Task: estimate the LDA result for tetragonal Hf₀.₅Zr₀.₅O₂ in P42/nmc with Gd at 12.5% and Si at 6.25% of the cation sites and O vacancies at 3.12% of the O sites for charge neutrality (relaxed lattice parameters and positions (zero stress), one Hf₁₃Zr₁₃Gd₄Si₂O₆₂ SQS, no configurational averaging) (remark: the same calculation in r2SCAN+rVV10 missed its lab check; a more distorted form of the stress-free polar phase is lower; the tetragonal cell is distorted, and is tetragonal only on average).
Answer: energy relative to the polar orthorhombic Pca2_1 phase -68.7 meV per formula unit

Q: What does GGA-PBEsol give for La-doped monoclinic Hf₀.₅Zr₀.₅O₂ (P21/c) with La on 18.8% of cation sites and charge-compensating vacancies on 4.69% of O sites (relaxed lattice parameters and positions (zero stress), one Hf₁₃Zr₁₃La₆O₆₁ SQS, no configurational averaging) (remark: not checked against measurements; the polar phase is strongly distorted)?
A: The energy relative to the polar orthorhombic Pca2_1 phase is 13.2 meV per formula unit.

Q: What does HSE06 on r2SCAN+rVV10 geometries give for the antipolar Pbca polymorph of Hf₀.₅Zr₀.₅O₂ co-substituted with lanthanum (6.25% of metal sites) and silicon (3.12% of metal sites) and compensated by oxygen vacancies (1.56% of oxygen sites) (relaxed lattice parameters and positions (zero stress), one Zr₁₅Hf₁₄La₂SiO₆₃ SQS, no configurational averaging) (remark: not checked against measurements)?
A: The energy relative to the polar orthorhombic Pca2_1 phase is 10.9 meV per formula unit.

Q: What does GGA-PBEsol give for tetragonal (P42/nmc) HfO2 with La on 12.5% of the cation sites and F on 6.25% of the anion sites (stress-free, one quasi-random Hf28La4O60F4 cell) (remark: the same calculation in r2SCAN+rVV10 missed its lab check; the tetragonal cell is distorted, and is tetragonal only on average)?
A: The energy relative to the polar orthorhombic Pca2_1 phase is 12.0 meV per formula unit.

Task: estimate the GGA-PBEsol result for non-polar orthorhombic (Pbcn) HfO2 with La on 12.5% of the cation sites and Ta on 12.5% of the cation sites (stress-free, one quasi-random Hf24La4Ta4O64 cell) (remark: not checked against measurements; the polar phase is strongly distorted).
Answer: energy relative to the polar orthorhombic Pca2_1 phase 4.9 meV per formula unit

Q: What does r2SCAN+rVV10 give for P42/nmc-phase ZrO₂ with 6.25% Si on the cation sublattice, dopants filling neighbouring cation planes one by one, the planes normal to the b axis of the polar phase (unstrained Zr₃₀Si₂O₆₄ supercell) (remark: this method missed its lab check)?
A: The energy relative to the polar orthorhombic Pca2_1 phase is -89.1 meV per formula unit.

Task: estimate the r2SCAN+rVV10 result for the tetragonal (P42/nmc) phase of HfO₂ doped with Fe on 12.5% of cation sites, with 3.12% of the O sites vacant for charge compensation (relaxed lattice parameters and positions (zero stress), one Hf₂₈Fe₄O₆₂ SQS, no configurational averaging) (remark: this method missed its lab check; the tetragonal cell is distorted, and is tetragonal only on average).
Answer: energy relative to the polar orthorhombic Pca2_1 phase -17.3 meV per formula unit

Q: What does HSE06 on r2SCAN+rVV10 geometries give for non-polar orthorhombic (Pbcn) HfO2 with Zr on 75% of the cation sites, with the dopants filling adjacent cation planes in turn, normal to the polar phase's b axis (stress-free, Zr24Hf8O64 cell) (remark: not checked against measurements)?
A: The energy relative to the polar orthorhombic Pca2_1 phase is 31.9 meV per formula unit.